DFT results

We ran HSE06 on a (110)-oriented surface of monoclinic La2NSeF (space group C2/m) (3.8 Å thin film) (remark: doubtful: the cells may differ in a second way, such as a distortion that only some of them made, so their differences needn't come from the stated change) and found that its VBM depth below vacuum is 4.11 eV.

We ran HSE12s+SOC on a (11-20)-oriented surface of rhombohedral lead metastannate (space group R-3) (5.5 Å thin film) and found that its VBM depth below vacuum is 7.08 eV.

We ran TASK on a (11-20)-oriented surface of trigonal LuLiSTe (space group P3m1) (10.2 Å thin film) and found that its VBM depth below vacuum is 5.22 eV.

We ran TPSS on a (001)-oriented surface of wolframite-type indium tantalate (7.8 Å thin film) and found that its VBM depth below vacuum is 6.58 eV.

When a two-dimensional (2D) nanosheet of trigonal AlGaSeS (space group P-3m1) (1L nanosheet) is calculated with rVV10 (remark: doubtful), the VBM depth below vacuum is 5.70 eV.

When a (100)-oriented surface of orthorhombic ZnHg4Se2Te3 (space group Imm2) (8.9 Å thin film) is calculated with vdW-DF3-opt1, the VBM depth below vacuum is 5.15 eV.

We ran HSEsol on the (11-20) surface of CdHgSeTe (space group R3m) (8.9 Å film) and found that its VBM depth below vacuum is 5.82 eV.

We ran vdW-DF2 on a (100)-oriented surface of tetragonal AgLaOSe (space group P4/nmm) (6.1 Å thin film) and found that its VBM depth below vacuum is 4.11 eV.

We ran mBEEF on a (100)-oriented surface of m-hafnium dioxide (10.0 Å thin film) and found that its VBM depth below vacuum is 7.74 eV.

When the (100) surface of SnO2 (space group Pnma) (9.2 Å film) is calculated with HISS, the VBM depth below vacuum is 8.65 eV. Experiment gives SnO2 (P42/mnm) an ionisation energy of 8.6 eV.

When a two-dimensional (2D) nanosheet of monoclinic Al2S2Se (space group C2/m) (2L) is calculated with HISS, the VBM depth below vacuum is 6.80 eV.

When a two-dimensional (2D) nanosheet of rhombohedral TlCaSCl (space group R3m) (1L nanosheet) is calculated with optB88-vdW (remark: doubtful), the VBM depth below vacuum is 7.26 eV.